Calculated properties

C_N substitutional defect at the 180° DW on (213̄0) in wz-AlN, IDB*, 1 kink/2½ cells, kinks shift with the DW step, ε_biaxial = -2% ⊥ polar axis, q = -1, 1 defect/81 Å² of DW by r2SCAN+rVV10 → d_min(C) at the lowest-energy domain-wall site 1.85 angstrom, AIM charge of C (Bader partitioning) at its optimal site at the domain wall -3.11 e, d_min(C) in the preferred domain 1.86 angstrom, C Bader charge in the more stable domain -3.09 e